Simulation summary

| Compound | Case | Theory | Result |
|---|---|---|---|
| interstitial H at the Σ7 (321)[-111] symmetric tilt grain boundary in CsCl-type NiAl | most stable site, one solute atom per 0.92 nm² | r2SCAN meta-GGA | nearest Ni neighbor distance of the H solute 1.68 Å; nearest Al neighbor distance of the H solute 2.01 Å; Voronoi atomic volume of segregated H 8.2 Å^3 |
| H interstitial at the Σ5 (210)/[001] symmetric tilt GB in NiSi2 (fluorite structure) | most stable site, one solute atom per 1.30 nm² | r2SCAN meta-GGA | nearest Ni neighbor distance of the H solute 1.61 Å; nearest Si neighbor distance of the H solute 1.63 Å; Bader charge on the H solute atom -0.55 e; Voronoi atomic volume of segregated H 11.1 Å^3 |